DFT results

InBAsSb (Pmm2, no. 25)
functional: PET-OMat-S (machine-learned potential)
heat of formation: 0.3 eV/atom

LiSrTiH₆ (F4̄3m, no. 216)
functional: AM05
remark: doubtful: it includes the strain energy of another functional's geometry
heat of formation: -0.1 eV/atom

Hf₅Ti₃N₈ (C2/m, no. 12)
functional: GGA-PBEsol
heat of formation: -2.0 eV/atom

moissanite-6H (SiC)
functional: TPSS
heat of formation: -0.4 eV/atom
lab value: formation enthalpy -65.2 kJ/mol, or -0.338 eV/atom (6H, 298 K)

Ag2AuSn (P3m1)
functional: PET-OMat-S (machine-learned potential)
heat of formation: 0.0 eV/atom

RuWN₂ (P3m1, no. 156)
functional: r²SCAN
remark: doubtful: it includes the strain energy of another functional's geometry
heat of formation: 0.1 eV/atom

HfCo₃P₂ (P6/mmm, no. 191)
functional: PET-OMat-S (machine-learned potential)
heat of formation: -0.7 eV/atom

MnCd3O4 (P4/mmm)
functional: r²SCAN
remark: doubtful: it includes the strain energy of another functional's geometry
heat of formation: -1.4 eV/atom